First-principles data

| Formula | Symmetry | Case | Method | Remark | Result |
|---|---|---|---|---|---|
| rhombohedral Al4BSb5 | R3m | - | LAK | doubtful: it includes the strain energy of another functional's geometry | ΔH_f 0.00 eV per atom |
| tetragonal SrAu2GaSn | I-4m2 | - | vdW-DF2 | doubtful: it relaxed to a cell whose proportions differ from the given one's by over 8% | average DOS within approximately ±0.2 eV of the Fermi level 0.554 states/eV per atom |
| Mg3ZnO4 | Pmmm | at 8 GPa | hybrid DFT (HSE06) | - | calculated VBM–CBM gap 5.13 eV |
| hexagonal La3CdAl3Ge2 | P-62m | - | DFT (r2SCAN) | - | ρ_calc 5.840 g/cm3; ⟨d_NN⟩ 2.939 Å; a 7.441 Å; c-axis length 4.480 Å; Cd-site bond length averaged over the 9 nearest neighbours 2.929 Å |